{"formula": "KNaSr3Ir8Si8", "sg": "P4/nmm", "xc": "r2SCAN+rVV10", "elongation of the Wulff polyhedron": 1, "equilibrium crystal shape (ECS) flatness": 12.12, "area fraction of the dominant facet family in the Wulff shape [%]": 87, "average surface energy γ_avg of the Wulff particle [J/m2]": 0.34, "degree of sphericity of the equilibrium crystal habit": 0.40}